Computed values

MgNP$_3$Si$_2$Zn (P1, no. 1) by r2SCAN (remark: doubtful: it includes the strain energy of another functional's geometry) => energy of mixing from MgZnSi2N4 and MgZnSi2P4 in the P21 structure 82.59 meV/atom
AsGa$_3$Sb$_2$ (Imm2, no. 44) by PET-OMAD-S (machine-learned potential) => energy of formation -0.18 eV per atom
AgAlNi (I4mm, no. 107) by PBE => computed band gap 0.00 eV
Sc2InN3 (Immm), (001) surface, 4.8 Å film by LDA => work function 4.03 eV